Relaxed structures from a DFT study of S on C's site next to interstitial H in C (Fd-3m)

They can include metastable forms and reference structures, such as a clean host or a free molecule. Learned potentials proposed many of the starting structures, and made any amorphous part.

A periodic cell (C215HS, charge -1), relaxed in HSE06:
217
Lattice="0 0 10.6793 0 -10.6793 0 10.6793 0 0" pbc="T T T"
C 4.07 -6.901 0.224
C 0.44 -10.241 0.441
C 4.008 -10.247 0.434
C 7.575 -10.245 0.442
C 2.223 -8.478 0.424
C 5.817 -8.5 0.416
C 9.344 -8.457 0.441
C 0.441 -6.675 0.442
C 7.564 -6.677 0.438
C 9.343 -4.895 0.445
C 2.151 -4.833 0.383
C 2.224 -1.335 0.447
C 5.788 -1.337 0.448
C 9.343 -1.336 0.446
C 5.756 -4.916 0.466
C 0.438 -3.104 0.452
C 4 -3.115 0.466
C 7.561 -3.117 0.45
C 3.112 -9.356 1.321
C 6.69 -9.362 1.324
C 10.227 -9.351 1.332
C 1.316 -7.58 1.33
C 4.92 -7.639 1.259
C 8.453 -7.565 1.33
S 3.378 -5.766 1.316
C 6.675 -5.784 1.334
C 10.234 -5.784 1.333
C 1.325 -3.994 1.336
C 8.454 -4.003 1.338
C 3.112 -2.215 1.346
C 6.688 -2.21 1.345
C 10.23 -2.219 1.336
C 1.331 -0.446 1.334
C 4.897 -0.446 1.334
C 8.46 -0.445 1.334
C 4.91 -3.956 1.389
H 4.031 -6.546 2.095
C 2.221 -10.237 2.222
C 5.789 -10.235 2.22
C 9.342 -10.234 2.222
C 0.433 -8.467 2.216
C 4.001 -8.471 2.198
C 7.564 -8.454 2.218
C 5.796 -6.657 2.207
C 9.342 -6.673 2.223
C 0.441 -4.892 2.225
C 7.564 -4.888 2.227
C 2.222 -3.087 2.247
C 5.814 -3.07 2.247
C 9.344 -3.11 2.227
C 0.44 -1.328 2.228
C 4.007 -1.325 2.233
C 7.574 -1.325 2.226
C 2.126 -6.735 2.285
C 4.07 -4.674 2.451
C 1.331 -9.347 3.113
C 4.893 -9.342 3.106
C 8.454 -9.34 3.111
C 3.093 -7.575 3.125
C 6.671 -7.555 3.105
C 10.23 -7.563 3.113
C 1.316 -5.78 3.13
C 8.453 -5.78 3.114
C 6.688 -3.985 3.129
C 10.234 -4 3.117
C 1.329 -2.21 3.123
C 4.902 -2.195 3.138
C 8.459 -2.218 3.119
C 3.114 -0.438 3.118
C 6.679 -0.437 3.116
C 10.232 -0.44 3.115
C 4.92 -5.709 3.189
C 3.115 -3.91 3.213
C 0.442 -10.232 4.004
C 4.005 -10.229 4.004
C 7.565 -10.227 4.002
C 2.222 -8.464 4.014
C 9.342 -8.451 4.001
C 5.779 -8.445 3.995
C 0.433 -6.666 4.016
C 7.564 -6.668 4.004
C 4.001 -6.648 4.021
C 2.223 -4.875 4.028
C 5.817 -4.866 4.05
C 9.344 -4.891 4.007
C 0.443 -3.109 4.01
C 7.574 -3.104 4.013
C 2.223 -1.321 4.015
C 5.79 -1.318 4.015
C 9.346 -1.33 4.006
C 4.003 -3.048 4.068
C 3.113 -9.347 4.897
C 6.673 -9.338 4.888
C 10.232 -9.341 4.891
C 1.331 -7.563 4.897
C 4.893 -7.556 4.892
C 8.454 -7.561 4.89
C 3.112 -5.771 4.906
C 6.69 -5.774 4.912
C 10.227 -5.782 4.901
C 1.329 -3.997 4.908
C 4.903 -3.976 4.927
C 8.459 -3.999 4.901
C 3.117 -2.189 4.93
C 6.679 -2.216 4.902
C 10.234 -2.221 4.898
C 1.332 -0.439 4.897
C 4.897 -0.435 4.9
C 8.455 -0.44 4.895
C 2.225 -10.235 5.785
C 5.787 -10.231 5.78
C 9.345 -10.233 5.782
C 0.442 -8.454 5.781
C 4.005 -8.454 5.779
C 7.565 -8.452 5.777
C 2.221 -6.672 5.787
C 5.789 -6.67 5.785
C 9.342 -6.672 5.784
C 0.44 -4.891 5.791
C 4.008 -4.884 5.797
C 7.575 -4.892 5.795
C 2.224 -3.104 5.798
C 5.791 -3.102 5.803
C 9.346 -3.112 5.789
C 0.444 -1.332 5.787
C 4.005 -1.318 5.801
C 7.567 -1.331 5.788
C 4.897 -9.35 6.664
C 1.332 -9.347 6.668
C 8.455 -9.345 6.67
C 3.114 -7.568 6.668
C 6.679 -7.566 6.667
C 10.232 -7.565 6.669
C 1.331 -5.784 6.675
C 4.897 -5.784 6.675
C 8.46 -5.784 6.675
C 3.115 -4.001 6.683
C 6.679 -4.002 6.683
C 10.232 -4.003 6.679
C 1.332 -2.223 6.68
C 4.898 -2.219 6.686
C 8.455 -2.224 6.678
C 3.115 -0.445 6.674
C 6.676 -0.445 6.674
C 10.233 -0.445 6.674
C 4.005 -10.251 7.548
C 5.79 -8.465 7.548
C 0.444 -10.237 7.562
C 7.567 -10.238 7.56
C 2.223 -8.465 7.55
C 9.346 -8.457 7.559
C 0.44 -6.678 7.558
C 4.007 -6.683 7.555
C 7.574 -6.676 7.554
C 2.224 -4.897 7.564
C 5.788 -4.898 7.566
C 9.343 -4.896 7.566
C 0.444 -3.115 7.568
C 4.005 -3.116 7.571
C 7.566 -3.116 7.571
C 2.225 -1.334 7.564
C 5.787 -1.339 7.568
C 9.345 -1.337 7.566
C 3.117 -9.38 8.418
C 6.679 -9.353 8.445
C 1.329 -7.573 8.439
C 4.902 -7.588 8.424
C 8.459 -7.569 8.447
C 3.112 -5.797 8.445
C 6.688 -5.795 8.439
C 10.23 -5.786 8.448
C 4.898 -0.456 8.448
C 10.234 -9.348 8.45
C 1.335 -4.006 8.453
C 4.892 -4.014 8.46
C 8.453 -4.008 8.459
C 3.113 -2.223 8.452
C 6.674 -2.231 8.46
C 10.233 -2.228 8.457
C 1.332 -0.451 8.452
C 8.455 -0.449 8.453
C 5.791 -10.254 9.331
C 2.224 -10.248 9.334
C 9.346 -10.239 9.341
C 0.443 -8.46 9.338
C 4.003 -8.518 9.277
C 7.574 -8.463 9.334
C 2.222 -6.697 9.317
C 5.814 -6.697 9.299
C 9.344 -6.677 9.34
C 0.438 -4.902 9.333
C 4 -4.916 9.344
C 7.561 -4.9 9.346
C 2.227 -3.106 9.335
C 9.343 -3.118 9.347
C 0.444 -1.339 9.345
C 4.005 -1.342 9.345
C 7.566 -1.342 9.346
C 5.781 -3.124 9.353
C 3.115 -7.664 10.139
C 1.329 -9.358 10.226
C 4.903 -9.377 10.206
C 8.459 -9.351 10.229
C 6.688 -7.579 10.214
C 10.234 -7.567 10.23
C 1.325 -5.786 10.223
C 4.91 -5.84 10.185
C 8.454 -5.788 10.232
C 3.112 -4.002 10.231
C 6.665 -4.014 10.243
C 10.233 -4.006 10.235
C 1.335 -2.224 10.235
C 4.892 -2.231 10.244
C 8.453 -2.23 10.237
C 3.115 -0.454 10.23
C 6.679 -0.454 10.231
C 10.232 -0.45 10.233

A periodic cell (C215HS, net moment 1 μB), relaxed in HSE06:
217
Lattice="0 0 10.6793 0 -10.6793 0 10.6793 0 0" pbc="T T T"
C 4.074 -6.846 0.244
C 0.44 -10.24 0.442
C 4.007 -10.243 0.435
C 7.574 -10.243 0.442
C 2.222 -8.474 0.429
C 5.815 -8.493 0.42
C 9.343 -8.458 0.441
C 0.438 -6.677 0.442
C 7.567 -6.676 0.438
C 9.343 -4.894 0.444
C 2.175 -4.839 0.389
C 0.44 -3.106 0.449
C 7.564 -3.115 0.448
C 2.224 -1.333 0.445
C 5.789 -1.333 0.445
C 9.344 -1.337 0.445
C 5.772 -4.905 0.455
C 4.005 -3.104 0.455
C 3.111 -9.357 1.324
C 6.689 -9.359 1.326
C 10.224 -9.354 1.333
C 1.302 -7.589 1.332
C 4.927 -7.623 1.274
C 8.454 -7.565 1.331
C 6.679 -5.781 1.332
C 10.231 -5.784 1.334
C 1.328 -3.993 1.34
C 8.455 -4.002 1.336
C 3.114 -2.214 1.341
C 6.688 -2.21 1.34
C 10.231 -2.221 1.336
C 1.331 -0.446 1.334
C 4.897 -0.444 1.333
C 8.459 -0.446 1.334
S 3.301 -5.82 1.37
C 4.916 -3.95 1.368
H 4 -6.577 2.127
C 2.221 -10.238 2.223
C 5.789 -10.235 2.221
C 9.34 -10.237 2.223
C 0.426 -8.473 2.221
C 3.999 -8.473 2.206
C 7.565 -8.455 2.219
C 5.799 -6.66 2.21
C 9.341 -6.674 2.224
C 0.438 -4.892 2.227
C 7.567 -4.888 2.226
C 2.223 -3.09 2.241
C 5.811 -3.077 2.237
C 9.344 -3.111 2.226
C 0.44 -1.33 2.227
C 4.007 -1.326 2.23
C 7.573 -1.327 2.225
C 2.1 -6.754 2.304
C 4.074 -4.694 2.396
C 1.328 -9.352 3.116
C 4.893 -9.344 3.108
C 8.453 -9.343 3.113
C 3.085 -7.589 3.139
C 6.674 -7.558 3.108
C 10.226 -7.566 3.116
C 1.302 -5.782 3.139
C 8.454 -5.781 3.115
C 6.688 -3.988 3.125
C 10.232 -4 3.117
C 1.329 -2.212 3.121
C 4.901 -2.2 3.131
C 8.458 -2.219 3.118
C 3.113 -0.44 3.117
C 6.679 -0.439 3.115
C 10.231 -0.443 3.116
C 4.927 -5.724 3.173
C 3.114 -3.921 3.191
C 0.44 -10.235 4.006
C 4.004 -10.231 4.005
C 7.565 -10.229 4.003
C 2.216 -8.473 4.023
C 9.34 -8.454 4.004
C 5.78 -8.447 3.997
C 0.426 -6.671 4.023
C 3.999 -6.656 4.023
C 7.565 -6.669 4.005
C 2.222 -4.879 4.024
C 5.815 -4.87 4.043
C 9.343 -4.891 4.008
C 0.443 -3.11 4.009
C 7.573 -3.105 4.01
C 2.223 -1.324 4.012
C 5.79 -1.321 4.011
C 9.345 -1.331 4.006
C 4.005 -3.061 4.055
C 3.112 -9.351 4.901
C 6.673 -9.34 4.89
C 10.231 -9.343 4.893
C 1.328 -7.566 4.902
C 4.893 -7.558 4.894
C 8.453 -7.562 4.893
C 3.111 -5.774 4.907
C 6.689 -5.776 4.909
C 10.224 -5.783 4.904
C 1.329 -3.998 4.905
C 4.902 -3.982 4.919
C 8.458 -4 4.899
C 3.116 -2.196 4.922
C 6.678 -2.217 4.9
C 10.233 -2.222 4.898
C 1.332 -0.442 4.897
C 4.897 -0.437 4.898
C 8.454 -0.442 4.895
C 2.224 -10.237 5.787
C 5.786 -10.231 5.781
C 9.344 -10.233 5.784
C 0.44 -8.456 5.785
C 4.004 -8.455 5.782
C 7.565 -8.453 5.779
C 2.221 -6.673 5.788
C 5.789 -6.671 5.785
C 9.34 -6.673 5.787
C 0.44 -4.892 5.79
C 4.007 -4.885 5.794
C 7.574 -4.891 5.793
C 2.224 -3.106 5.794
C 5.79 -3.104 5.798
C 9.346 -3.112 5.788
C 0.444 -1.333 5.787
C 4.005 -1.322 5.797
C 7.567 -1.331 5.786
C 1.332 -9.347 6.671
C 4.897 -9.348 6.667
C 8.454 -9.345 6.671
C 3.113 -7.567 6.669
C 6.679 -7.565 6.668
C 10.231 -7.566 6.672
C 1.331 -5.784 6.675
C 4.897 -5.783 6.674
C 8.459 -5.784 6.676
C 3.115 -4 6.679
C 6.68 -4.001 6.68
C 10.233 -4.003 6.679
C 1.333 -2.223 6.679
C 4.898 -2.219 6.681
C 8.456 -2.224 6.677
C 3.115 -0.445 6.675
C 6.676 -0.444 6.673
C 10.233 -0.445 6.674
C 0.444 -10.237 7.563
C 4.005 -10.247 7.551
C 7.567 -10.236 7.561
C 2.223 -8.462 7.554
C 5.79 -8.461 7.551
C 9.345 -8.456 7.561
C 0.44 -6.677 7.559
C 4.007 -6.68 7.555
C 7.573 -6.675 7.556
C 2.224 -4.895 7.562
C 5.789 -4.895 7.563
C 9.344 -4.895 7.566
C 0.444 -3.114 7.567
C 4.006 -3.112 7.566
C 7.567 -3.115 7.569
C 2.225 -1.334 7.563
C 5.787 -1.336 7.566
C 9.345 -1.336 7.565
C 3.116 -9.372 8.426
C 6.678 -9.35 8.447
C 1.329 -7.571 8.442
C 4.901 -7.58 8.43
C 8.458 -7.567 8.448
C 3.114 -5.791 8.443
C 6.688 -5.79 8.439
C 4.898 -0.452 8.448
C 10.233 -9.348 8.451
C 10.231 -5.786 8.45
C 1.335 -4.005 8.453
C 4.896 -4.007 8.453
C 8.455 -4.005 8.457
C 3.115 -2.221 8.451
C 6.676 -2.227 8.457
C 10.234 -2.227 8.456
C 1.333 -0.449 8.452
C 8.456 -0.448 8.453
C 2.224 -10.244 9.336
C 5.79 -10.247 9.333
C 9.346 -10.238 9.342
C 0.443 -8.459 9.339
C 4.005 -8.505 9.29
C 7.573 -8.46 9.335
C 2.223 -6.69 9.32
C 5.811 -6.687 9.307
C 9.344 -6.676 9.34
C 0.44 -4.899 9.336
C 4.005 -4.905 9.333
C 7.564 -4.898 9.344
C 2.228 -3.105 9.335
C 5.783 -3.118 9.348
C 9.345 -3.117 9.346
C 0.444 -1.337 9.344
C 4.006 -1.337 9.342
C 7.567 -1.339 9.344
C 1.329 -9.355 10.227
C 4.902 -9.369 10.212
C 8.458 -9.349 10.229
C 3.114 -7.64 10.151
C 6.688 -7.575 10.218
C 10.232 -7.567 10.23
C 1.328 -5.79 10.222
C 4.916 -5.817 10.179
C 8.455 -5.786 10.232
C 3.117 -3.994 10.223
C 6.668 -4.009 10.238
C 10.234 -4.006 10.235
C 1.335 -2.223 10.234
C 4.896 -2.224 10.236
C 8.455 -2.228 10.235
C 3.115 -0.45 10.229
C 6.68 -0.45 10.23
C 10.233 -0.449 10.232

A periodic cell (C215HS, charge +1), relaxed in HSE06:
217
Lattice="0 0 10.6793 0 -10.6793 0 10.6793 0 0" pbc="T T T"
C 0.443 -10.234 0.441
C 3.968 -10.234 0.389
C 7.577 -10.241 0.432
C 2.219 -8.45 0.44
C 9.346 -8.454 0.445
C 5.778 -8.442 0.432
C 0.442 -6.674 0.443
C 4.001 -6.667 0.44
C 7.564 -6.673 0.445
C 2.22 -4.897 0.441
C 5.785 -4.897 0.441
C 9.345 -4.898 0.443
C 0.443 -3.119 0.441
C 3.999 -3.13 0.432
C 7.569 -3.121 0.44
C 5.785 -1.372 0.389
C 2.21 -1.341 0.432
C 9.351 -1.339 0.44
C 4.795 -0.545 1.169
C 3.103 -9.34 1.33
C 6.722 -9.297 1.287
C 10.237 -9.343 1.333
C 1.33 -7.56 1.334
C 8.462 -7.557 1.336
C 4.89 -7.547 1.332
C 3.11 -5.781 1.333
C 6.676 -5.782 1.333
C 10.234 -5.785 1.334
C 1.327 -4.012 1.332
C 4.894 -4.011 1.329
C 8.459 -4.01 1.334
C 3.084 -2.256 1.316
C 6.679 -2.237 1.33
C 10.238 -2.23 1.333
C 1.329 -0.446 1.329
C 8.472 -0.45 1.332
C 2.212 -10.229 2.219
C 9.354 -10.235 2.225
C 0.443 -8.451 2.224
C 3.968 -8.399 2.224
C 7.577 -8.442 2.231
C 2.211 -6.66 2.225
C 5.784 -6.665 2.225
C 9.348 -6.671 2.226
C 0.442 -4.897 2.224
C 4.003 -4.894 2.223
C 7.568 -4.897 2.225
C 2.212 -3.128 2.22
C 5.79 -3.127 2.219
C 9.359 -3.129 2.225
C 3.961 -1.379 2.182
C 7.62 -1.372 2.224
C 0.446 -1.337 2.223
S 5.685 -10.334 2.324
C 1.329 -9.338 3.116
C 8.472 -9.342 3.119
C 10.236 -7.56 3.116
C 3.087 -7.534 3.119
C 6.677 -7.547 3.119
C 1.328 -5.778 3.115
C 4.893 -5.778 3.116
C 8.459 -5.783 3.116
C 3.112 -4.006 3.112
C 6.681 -4.011 3.116
C 10.241 -4.011 3.115
C 8.485 -2.253 3.119
C 1.333 -2.228 3.112
C 4.904 -2.248 3.105
C 3.091 -0.436 3.105
H 4.948 -0.391 3.061
C 10.241 -0.447 3.116
C 4.795 -9.178 3.215
C 6.841 -0.545 3.215
C 0.446 -10.233 4.007
C 3.961 -10.192 4.048
C 7.62 -10.234 4.041
C 2.21 -8.442 4.011
C 5.785 -8.399 4.041
C 9.351 -8.45 4.008
C 0.443 -6.67 4.007
C 3.998 -6.659 4.011
C 7.569 -6.667 4.008
C 2.222 -4.891 4.005
C 5.786 -4.894 4.007
C 9.349 -4.897 4.007
C 0.448 -3.117 4.005
C 4.006 -3.118 4.003
C 7.577 -3.13 4.011
C 5.827 -1.379 4.048
C 2.221 -1.333 4.003
C 9.36 -1.342 4.011
C 3.084 -9.326 4.925
C 6.679 -9.34 4.907
C 10.238 -9.343 4.899
C 1.328 -7.557 4.899
C 8.457 -7.562 4.897
C 4.891 -7.534 4.922
C 3.111 -5.777 4.898
C 6.676 -5.781 4.899
C 10.235 -5.784 4.897
C 1.337 -4.003 4.895
C 4.897 -4.006 4.897
C 8.462 -4.012 4.899
C 6.693 -2.256 4.925
C 3.119 -2.221 4.891
C 10.242 -2.229 4.898
C 1.333 -0.443 4.897
C 4.904 -0.436 4.918
C 8.485 -0.449 4.922
C 2.212 -10.23 5.797
C 5.79 -10.229 5.797
C 9.359 -10.235 5.799
C 0.443 -8.451 5.789
C 7.569 -8.45 5.79
C 3.999 -8.442 5.799
C 2.222 -6.67 5.787
C 5.784 -6.66 5.799
C 9.346 -6.673 5.787
C 0.446 -4.894 5.785
C 4.004 -4.891 5.787
C 7.568 -4.897 5.789
C 2.227 -3.113 5.782
C 5.789 -3.128 5.797
C 9.349 -3.118 5.787
C 0.448 -1.336 5.787
C 4.006 -1.333 5.788
C 7.577 -1.341 5.799
C 1.327 -9.342 6.682
C 4.894 -9.338 6.68
C 8.459 -9.344 6.679
C 3.11 -7.557 6.682
C 6.675 -7.56 6.679
C 10.233 -7.563 6.677
C 1.334 -5.782 6.676
C 4.894 -5.778 6.681
C 8.456 -5.786 6.677
C 3.115 -4.003 6.673
C 6.677 -4.012 6.682
C 10.236 -4.006 6.676
C 1.337 -2.225 6.673
C 4.897 -2.228 6.676
C 8.462 -2.229 6.682
C 3.112 -0.443 6.676
C 6.681 -0.446 6.68
C 10.241 -0.445 6.681
C 0.442 -10.234 7.567
C 4.003 -10.233 7.563
C 7.568 -10.234 7.566
C 2.22 -8.451 7.566
C 5.785 -8.451 7.566
C 9.345 -8.453 7.567
C 0.444 -6.673 7.565
C 4.002 -6.67 7.567
C 7.566 -6.674 7.567
C 2.224 -4.894 7.563
C 5.785 -4.897 7.567
C 9.346 -4.896 7.565
C 0.446 -3.116 7.563
C 4.004 -3.117 7.561
C 7.568 -3.119 7.566
C 2.222 -1.336 7.561
C 5.786 -1.337 7.563
C 9.349 -1.337 7.567
C 4.894 -4.011 8.448
C 3.111 -2.229 8.446
C 1.328 -0.445 8.448
C 4.893 -0.447 8.448
C 3.11 -9.343 8.45
C 6.676 -9.343 8.452
C 10.234 -9.344 8.455
C 1.332 -7.563 8.455
C 4.893 -7.56 8.452
C 8.455 -7.564 8.455
C 3.113 -5.784 8.453
C 6.675 -5.785 8.455
C 10.234 -5.785 8.455
C 1.334 -4.006 8.452
C 8.456 -4.007 8.455
C 6.676 -2.23 8.45
C 10.235 -2.227 8.453
C 8.459 -0.447 8.452
C 2.211 -10.235 9.33
C 5.784 -10.235 9.334
C 9.348 -10.236 9.341
C 0.442 -8.453 9.344
C 7.564 -8.454 9.343
C 4.001 -8.45 9.337
C 2.222 -6.673 9.343
C 5.783 -6.671 9.341
C 9.344 -6.675 9.345
C 0.444 -4.896 9.343
C 4.002 -4.897 9.339
C 7.566 -4.898 9.344
C 2.222 -3.118 9.339
C 5.784 -3.129 9.33
C 9.346 -3.118 9.343
C 0.443 -1.337 9.339
C 3.998 -1.342 9.328
C 7.569 -1.339 9.337
C 1.33 -9.344 10.23
C 4.89 -9.342 10.217
C 8.462 -9.346 10.227
C 3.112 -7.562 10.231
C 6.673 -7.557 10.227
C 10.233 -7.564 10.234
C 1.332 -5.786 10.233
C 4.893 -5.783 10.23
C 8.455 -5.786 10.234
C 3.11 -4.012 10.226
C 6.675 -4.01 10.23
C 10.233 -4.007 10.233
C 4.891 -2.253 10.204
C 1.328 -2.229 10.226
C 8.457 -2.227 10.231
C 3.087 -0.449 10.204
C 6.677 -0.45 10.217
C 10.236 -0.447 10.23

A periodic cell (C215HS, charge +1), relaxed in HSE06:
217
Lattice="0 0 10.6793 0 -10.6793 0 10.6793 0 0" pbc="T T T"
C 4.106 -6.774 0.276
C 0.442 -10.238 0.442
C 4.007 -10.239 0.437
C 7.573 -10.241 0.44
C 2.221 -8.466 0.438
C 5.817 -8.484 0.424
C 9.342 -8.458 0.441
C 0.429 -6.678 0.44
C 7.572 -6.675 0.437
C 5.798 -4.889 0.438
C 9.343 -4.892 0.441
C 2.178 -4.846 0.395
C 0.439 -3.106 0.444
C 4.011 -3.097 0.44
C 7.571 -3.11 0.442
C 2.225 -1.332 0.441
C 5.791 -1.33 0.441
C 9.346 -1.334 0.442
C 3.111 -9.356 1.327
C 6.689 -9.356 1.328
C 10.221 -9.358 1.333
C 1.281 -7.6 1.332
C 4.94 -7.607 1.29
C 8.455 -7.566 1.331
C 6.688 -5.778 1.327
C 10.226 -5.784 1.333
C 1.324 -3.991 1.339
C 8.458 -4 1.332
C 4.933 -3.949 1.332
C 3.116 -2.214 1.333
C 6.69 -2.209 1.333
C 10.232 -2.22 1.334
C 1.332 -0.446 1.332
C 4.898 -0.443 1.331
C 8.458 -0.447 1.332
S 3.215 -5.883 1.432
C 2.22 -10.239 2.224
C 5.789 -10.235 2.22
C 9.339 -10.24 2.223
C 0.416 -8.481 2.227
C 3.997 -8.477 2.213
C 7.567 -8.456 2.22
C 5.809 -6.664 2.213
C 9.339 -6.676 2.224
H 3.952 -6.62 2.169
C 0.429 -4.892 2.227
C 7.572 -4.888 2.224
C 2.224 -3.097 2.227
C 5.814 -3.083 2.227
C 9.344 -3.11 2.224
C 0.442 -1.332 2.224
C 4.008 -1.328 2.224
C 7.572 -1.327 2.223
C 2.06 -6.774 2.323
C 4.106 -4.728 2.323
C 1.324 -9.359 3.119
C 4.894 -9.347 3.111
C 8.453 -9.346 3.113
C 6.679 -7.562 3.111
C 10.22 -7.57 3.119
C 1.281 -5.783 3.149
C 8.455 -5.782 3.115
C 6.691 -3.991 3.119
C 10.229 -3.999 3.116
C 3.116 -3.949 3.149
C 1.331 -2.217 3.116
C 4.903 -2.208 3.119
C 8.458 -2.219 3.115
C 3.114 -0.443 3.115
C 6.678 -0.441 3.113
C 10.231 -0.446 3.115
C 3.074 -7.607 3.156
C 4.94 -5.741 3.156
C 0.439 -10.241 4.007
C 4.004 -10.235 4.005
C 7.564 -10.232 4.003
C 2.208 -8.484 4.033
C 9.338 -8.457 4.006
C 5.782 -8.45 3.998
C 0.416 -6.678 4.03
C 3.997 -6.664 4.026
C 7.567 -6.671 4.005
C 2.221 -4.889 4.015
C 5.817 -4.875 4.033
C 9.342 -4.892 4.007
C 0.444 -3.111 4.005
C 4.01 -3.083 4.03
C 7.573 -3.106 4.007
C 2.224 -1.33 4.007
C 5.79 -1.326 4.006
C 9.345 -1.333 4.005
C 3.111 -9.356 4.905
C 6.674 -9.341 4.89
C 10.231 -9.346 4.895
C 1.324 -7.57 4.907
C 4.894 -7.562 4.896
C 8.453 -7.564 4.895
C 3.111 -5.778 4.905
C 6.689 -5.779 4.905
C 10.221 -5.784 4.907
C 1.332 -3.999 4.898
C 4.902 -3.991 4.907
C 8.458 -4 4.897
C 3.116 -2.209 4.907
C 6.679 -2.219 4.895
C 10.234 -2.223 4.895
C 1.333 -0.446 4.897
C 4.897 -0.441 4.895
C 8.455 -0.443 4.893
C 2.224 -10.241 5.79
C 5.786 -10.232 5.781
C 9.344 -10.235 5.784
C 0.439 -8.458 5.789
C 4.004 -8.456 5.784
C 7.564 -8.454 5.781
C 2.22 -6.675 5.788
C 5.789 -6.671 5.784
C 9.339 -6.674 5.789
C 0.442 -4.893 5.787
C 4.007 -4.888 5.788
C 7.573 -4.891 5.79
C 2.225 -3.11 5.787
C 5.79 -3.106 5.789
C 9.347 -3.112 5.785
C 0.445 -1.335 5.785
C 4.007 -1.327 5.789
C 7.567 -1.332 5.784
C 1.333 -9.348 6.674
C 4.897 -9.346 6.669
C 8.455 -9.345 6.671
C 3.114 -7.566 6.671
C 6.678 -7.564 6.669
C 10.231 -7.566 6.675
C 1.332 -5.784 6.674
C 4.898 -5.782 6.671
C 8.458 -5.783 6.675
C 3.116 -4 6.674
C 6.68 -4 6.674
C 10.235 -4.002 6.675
C 1.335 -2.223 6.675
C 4.898 -2.219 6.675
C 8.457 -2.223 6.673
C 3.116 -0.447 6.675
C 6.677 -0.443 6.671
C 10.234 -0.445 6.673
C 0.445 -10.236 7.563
C 4.007 -10.24 7.556
C 7.567 -10.235 7.56
C 2.224 -8.458 7.558
C 5.79 -8.457 7.554
C 9.345 -8.456 7.561
C 0.442 -6.675 7.56
C 4.008 -6.676 7.556
C 7.572 -6.674 7.556
C 2.225 -4.892 7.56
C 5.791 -4.892 7.558
C 9.346 -4.894 7.563
C 0.446 -3.113 7.563
C 4.008 -3.11 7.56
C 7.569 -3.112 7.563
C 2.226 -1.334 7.563
C 5.788 -1.333 7.561
C 9.346 -1.334 7.563
C 3.116 -9.358 8.438
C 6.679 -9.346 8.447
C 1.331 -7.567 8.445
C 4.903 -7.57 8.436
C 8.458 -7.566 8.447
C 3.116 -5.784 8.442
C 6.69 -5.784 8.438
C 10.232 -5.785 8.449
C 4.9 -3.999 8.445
C 3.117 -2.22 8.449
C 4.898 -0.446 8.447
C 10.234 -9.346 8.451
C 1.336 -4.004 8.451
C 8.459 -4.002 8.452
C 6.679 -2.223 8.451
C 10.236 -2.224 8.453
C 1.335 -0.447 8.452
C 8.457 -0.445 8.451
C 2.225 -10.238 9.338
C 5.79 -10.241 9.334
C 9.347 -10.236 9.34
C 0.444 -8.456 9.339
C 4.01 -8.481 9.311
C 7.573 -8.458 9.334
C 2.224 -6.678 9.325
C 5.814 -6.678 9.311
C 9.344 -6.675 9.338
C 0.439 -4.895 9.335
C 4.011 -4.892 9.325
C 7.571 -4.893 9.338
C 2.228 -3.106 9.335
C 5.788 -3.111 9.339
C 9.347 -3.113 9.342
C 0.446 -1.335 9.342
C 4.008 -1.332 9.338
C 7.569 -1.335 9.34
C 4.902 -9.359 10.22
C 1.332 -9.35 10.228
C 8.458 -9.348 10.228
C 3.116 -7.6 10.177
C 6.691 -7.57 10.22
C 10.229 -7.567 10.227
C 1.324 -5.79 10.219
C 4.933 -5.783 10.177
C 8.458 -5.784 10.228
C 3.123 -3.991 10.219
C 6.682 -3.999 10.227
C 10.234 -4.004 10.232
C 1.336 -2.222 10.232
C 4.9 -2.217 10.227
C 8.459 -2.223 10.231
C 3.116 -0.446 10.228
C 6.68 -0.446 10.228
C 10.235 -0.447 10.231
